DFT results

formula; symmetry; system; method; remark; result
HfZrO4; Pc; Pt on Hf's site, an ordered alloy, in its lowest form at each charge; HSE06; not checked against measurements; "relaxation volume in charge state -1 with the Fermi level at the valence band maximum 1.7 Å3; relaxation volume of the defect with charge -1, electron chemical potential at the CBM -0.1 Å3"
wurtzite GaN; P63mc; Rh on Ga's site, in its lowest form at each charge; r2SCAN; not checked against measurements; "relaxation volume in charge state +1 with the Fermi level at the valence band maximum 3.6 Å3; relaxation volume of the defect with charge +1, electron chemical potential at the CBM 9.3 Å3; strain derivative of the defect formation energy, dE_f/dε, for biaxial tension in the (001) plane, q = +1, EF at the VBM -143 meV/%; dE_f/dε for uniaxial stress ∥ [100] (ε > 0 in tension, q = +1, EF = E_VBM, min. over orientations) -91 meV/%; formation energy change per unit tensile strain under [100] uniaxial stress, highest value over orientations, q = +1, EF at the valence band maximum -27 meV/%"
wurtzite ZnO; P63mc; F on O's site next to a vacancy of O, in the lowest form on its migration path; r2SCAN; "a rival form or path lies close; not checked against measurements"; "relaxation volume in charge state +1 with the Fermi level at the valence band maximum -4.0 Å3; relaxation volume of the defect with charge +1, electron chemical potential at the CBM -2.3 Å3"
cubic CoSi; #198; Hf dopant on a Si site (HfSi); r2SCAN; -; "relaxation volume in a 216-site supercell 11.1 Å3; nearest defect atom–Co distance 2.46 Å; Bader charge of the Hf defect atom 1.51 e"
cubic Y2O3; #206; vacancy–Al complex (VY–AlY), in the lowest form on its migration path; HSE06; "a rival form or path lies close; not checked against measurements"; "relaxation volume in charge state -3 with the Fermi level at the valence band maximum 5.3 Å3; relaxation volume of the defect with charge -3, electron chemical potential at the CBM -8.6 Å3"
anatase (TiO2); -; Bi dopant on a Ti site (BiTi), in its lowest form at each charge; DD-r²SCAN; not checked against measurements; "relaxation volume in charge state +1 with the Fermi level at the valence band maximum 11.8 Å3; relaxation volume of the defect with charge +1, electron chemical potential at the CBM 11.6 Å3; strain derivative of the defect formation energy, dE_f/dε, for biaxial tension in the (001) plane, q = +1, EF at the VBM -90 meV/%; rate of change of formation energy with axial tensile strain, stress applied along [100] only, charge +1, electron chemical potential at the valence band maximum -36 meV/%"
beta-Ga2O3; #12; vacancy–N complex (VO–NO), in the lowest form on its migration path; HSE06; "a rival form or path lies close; not checked against measurements"; "relaxation volume in charge state +1 with the Fermi level at the valence band maximum 4.2 Å3; relaxation volume of the defect with charge +1, electron chemical potential at the CBM 11.6 Å3"
4H-SiC; #186; interstitial O (O_i), in the lowest form on its migration path; DD-r²SCAN; not checked against measurements; "relaxation volume in charge state -2 with the Fermi level at the valence band maximum 10.2 Å3; relaxation volume of the defect with charge -2, electron chemical potential at the CBM 9.2 Å3"
MgO; -; interstitial N (N_i), in the lowest form on its migration path; HSE06; "a rival form or path lies close; not checked against measurements"; "relaxation volume in charge state -1 with the Fermi level at the valence band maximum 17.9 Å3; relaxation volume of the defect with charge -1, electron chemical potential at the CBM 7.6 Å3"
hexagonal La2O3; #164; Si–F complex (SiLa–FO), in its lowest form at each charge; r2SCAN; not checked against measurements; "relaxation volume in charge state +2 with the Fermi level at the valence band maximum -0.7 Å3; relaxation volume of the defect with charge +2, electron chemical potential at the CBM -0.1 Å3; strain derivative of the defect formation energy, dE_f/dε, for biaxial tension in the (001) plane, q = +2, EF at the VBM 295 meV/%; dE_f/dε for uniaxial stress ∥ [100] (ε > 0 in tension, q = +2, EF = E_VBM, min. over orientations) 22 meV/%; formation energy change per unit tensile strain under [100] uniaxial stress, highest value over orientations, q = +2, EF at the valence band maximum 74 meV/%"
B1 ZrN; -; Sn dopant on a Zr site (SnZr); RPBE; not checked against measurements; "trace of the relaxation volume tensor 5.4 Å3; slope of the defect formation energy versus biaxial strain in the (001) plane (tensile positive) -126 meV/%; dE_f/dε (uniaxial stress ∥ [100], tensile ε > 0) -52 meV/%"
wurtzite AlN; P63mc; Ag on Al's site, in its lowest form at each charge; HSE06; not checked against measurements; "relaxation volume in charge state 0 8.7 Å3; slope of the defect formation energy versus biaxial strain in the (001) plane (tensile positive) for charge state 0 -194 meV/%; strain derivative of the defect formation energy for uniaxial stress along [100] (tensile strain positive), charge state 0, minimum over defect orientations -108 meV/%; rate of change of the formation energy with uniaxial-stress tensile strain along [100], q = 0, highest value over orientations -39 meV/%"
ferroelectric orthorhombic HfO2; -; vacancy–Ti complex (VO–TiHf), in its lowest form at each charge; r2SCAN; not checked against measurements; "relaxation volume in charge state +1 with the Fermi level at the valence band maximum -3.5 Å3; relaxation volume of the defect with charge +1, electron chemical potential at the CBM -1.7 Å3"
β-Si3N4; -; vacancy–Mg complex (VN–MgSi), in its lowest form at each charge; HSE06; not checked against measurements; "relaxation volume in charge state -1 with the Fermi level at the valence band maximum 3.2 Å3; relaxation volume of the defect with charge -1, electron chemical potential at the CBM 1.0 Å3; strain derivative of the defect formation energy, dE_f/dε, for biaxial tension in the (001) plane, q = -1, EF at the VBM 1 meV/%; dE_f/dε for uniaxial stress ∥ [100] (ε > 0 in tension, q = -1, EF = E_VBM, min. over orientations) -60 meV/%; formation energy change per unit tensile strain under [100] uniaxial stress, highest value over orientations, q = -1, EF at the valence band maximum 37 meV/%"
diamond cubic Si; Fd-3m; interstitial C next to interstitial O, in its lowest form at each charge; HSE06; -; "relaxation volume in charge state +1 with the Fermi level at the valence band maximum 16.6 Å3; relaxation volume of the defect with charge +1, electron chemical potential at the CBM 13.8 Å3; (dE_f/dε_∥)_min over orientations, (001) biaxial strain, tension positive, q = +1, EF = E_VBM -214 meV/%; largest (most positive) strain derivative of the formation energy among defect orientations, (001) biaxial tension, charge state +1, Fermi level at the valence band maximum 44 meV/%; dE_f/dε for uniaxial stress ∥ [110] (ε > 0 in tension, q = +1, EF = E_VBM, min. over orientations) -158 meV/%; formation energy change per unit tensile strain under [110] uniaxial stress, highest value over orientations, q = +1, EF at the valence band maximum 50 meV/%"
cubic AlIr; #221; native Ir interstitial (Ir_i); r2SCAN; a host atom left its site as it relaxed; "relaxation volume in a 216-site supercell 32.4 Å3; nearest defect atom–Al distance 2.22 Å; Bader charge of the Ir defect atom -1.84 e"